First-principles data

formula  symmetry  case  theory  remark  result
HfGe2 (hafnium digermanide)  No. 70  same cell size and shape as TiGe2  r2SCAN+SOC  -  electronic DOS in a window of about ±0.2 eV centered on the Fermi energy 0.271 states/eV per atom
Pd2Ag2Al  No. 139  -  WC  -  electronic DOS in a window of about ±0.2 eV centered on the Fermi energy 0.293 states/eV per atom
NbRh5  Cmmm  -2.4% biaxial strain in the (001) plane  DFT-LDA  -  electronic DOS in a window of about ±0.2 eV centered on the Fermi energy 0.826 states/eV per atom
TiSi (titanium monosilicide)  No. 123  same cell size and shape as TiAl  rev-vdW-DF2  -  electronic DOS in a window of about ±0.2 eV centered on the Fermi energy 0.564 states/eV per atom
ZrTa2C  No. 194  -  r2SCAN+SOC  -  electronic DOS in a window of about ±0.2 eV centered on the Fermi energy 0.899 states/eV per atom
SrPb2Bi  No. 123  +1.6% (110) biaxial strain, out-of-plane dimension fixed  DFT (PBEsol)  doubtful  electronic DOS in a window of about ±0.2 eV centered on the Fermi energy 0.570 states/eV per atom
YHfZr2  No. 65  -  optB86b-vdW  -  electronic DOS in a window of about ±0.2 eV centered on the Fermi energy 1.478 states/eV per atom; average Fermi velocity 3.865 10⁵ m/s
NbW  No. 35  -  DFT (PBEsol)  -  electronic DOS in a window of about ±0.2 eV centered on the Fermi energy 0.658 states/eV per atom; orientationally averaged unscreened plasma frequency 7.130 eV; ρ × λ (directional average) 7.565 10⁻¹⁶ Ω m²
GaSb2BAs4  No. 156  same cell size and shape as GaAl2BAs4  r2SCAN-L  -  electronic DOS in a window of about ±0.2 eV centered on the Fermi energy 0.436 states/eV per atom
AlP2  No. 191  -  HSE06 hybrid DFT  doubtful: the k-mesh, or the interpolation on it, may be too coarse  electronic DOS in a window of about ±0.2 eV centered on the Fermi energy 0.323 states/eV per atom
MoSi2-type Ti2Pd  No. 139  -  HSE06 hybrid DFT  -  electronic DOS in a window of about ±0.2 eV centered on the Fermi energy 0.467 states/eV per atom; average Fermi velocity 5.651 10⁵ m/s
RuN2  Pnnm  -  DFT (PBEsol)  -  electronic DOS in a window of about ±0.2 eV centered on the Fermi energy 0.402 states/eV per atom
MgSc2Cd  Fm-3m  -  DFT (PBEsol)  -  electronic DOS in a window of about ±0.2 eV centered on the Fermi energy 1.098 states/eV per atom; average Fermi velocity 2.249 10⁵ m/s; orientationally averaged unscreened plasma frequency 2.662 eV; ρ × λ (directional average) 17.56 10⁻¹⁶ Ω m²
ZrTi2C  No. 65  -  HSE06 hybrid DFT  -  electronic DOS in a window of about ±0.2 eV centered on the Fermi energy 0.552 states/eV per atom; average Fermi velocity 3.965 10⁵ m/s
Zr3C2  P-3m1  -1.5% biaxial strain in the (11-20) plane  r2SCAN meta-GGA  -  electronic DOS in a window of about ±0.2 eV centered on the Fermi energy 0.483 states/eV per atom; strain energy E_s 6.906 meV atom⁻¹; average in-plane normal stress (+ tensile, − compressive) -4.821 GPa
MnFe  No. 187  -  OFR2  -  electronic DOS in a window of about ±0.2 eV centered on the Fermi energy 1.135 states/eV per atom; average Fermi velocity 3.520 10⁵ m/s
MgSc2Ru  No. 123  -  SCAN  -  electronic DOS in a window of about ±0.2 eV centered on the Fermi energy 0.481 states/eV per atom; average Fermi velocity 3.839 10⁵ m/s
PdAgCu  No. 156  -  r2SCAN meta-GGA  -  electronic DOS in a window of about ±0.2 eV centered on the Fermi energy 0.374 states/eV per atom; average Fermi velocity 7.869 10⁵ m/s; orientationally averaged unscreened plasma frequency 6.714 eV; Drude plasma frequency for light polarized in the basal plane 6.898 eV; ħω_p,c 6.330 eV; ρ × λ (directional average) 9.562 10⁻¹⁶ Ω m²
Ni2AgZn  No. 123  pressurized to 6 GPa  HISS  -  electronic DOS in a window of about ±0.2 eV centered on the Fermi energy 0.174 states/eV per atom; average Fermi velocity 9.089 10⁵ m/s
Nb6Cu3Ag  No. 38  (010) plane strained biaxially by -1.5%  HSE06 hybrid DFT  -  electronic DOS in a window of about ±0.2 eV centered on the Fermi energy 0.438 states/eV per atom; strain energy E_s 7.213 meV atom⁻¹; average in-plane normal stress (+ tensile, − compressive) -4.974 GPa
WMoNi2  No. 6  -  DFT-LDA  -  electronic DOS in a window of about ±0.2 eV centered on the Fermi energy 0.895 states/eV per atom
LaPtGe3  No. 107  under uniaxial strain of +3% in the [001] direction  DFT-LDA  -  electronic DOS in a window of about ±0.2 eV centered on the Fermi energy 0.274 states/eV per atom
SrZn2SnSi  I4mm  -  r2SCAN meta-GGA  -  electronic DOS in a window of about ±0.2 eV centered on the Fermi energy 0.194 states/eV per atom; orientationally averaged unscreened plasma frequency 4.013 eV; Drude plasma frequency for light polarized in the basal plane 4.473 eV; ħω_p,c 2.884 eV; ρ × λ (directional average) 27.55 10⁻¹⁶ Ω m²; basal-plane ρλ 22.98 10⁻¹⁶ Ω m²
TaRu3B  No. 221  -  DFT-LDA  -  electronic DOS in a window of about ±0.2 eV centered on the Fermi energy 0.267 states/eV per atom